DFT results

crystal & case & method & remark & C_Q(⁶⁷Zn) [MHz] & η (EFG) \\
\hline
InGaZnO$_{4}$ (amorphous, quench rate = 3 K/ps) & Zn atom (bonded to 4 O; 3.22 Å from the defect) at an O vacancy (charge 0; the missing O was bonded to 2 In and 1 Ga; nearest metals Ga at 1.5 Å, In at 1.8 Å, In at 2.4 Å, Zn at 3.2 Å and Zn at 3.2 Å) & DFT-r2SCAN & such values missed their lab check; a learned potential made the glass & 15.3 & 0.87 \\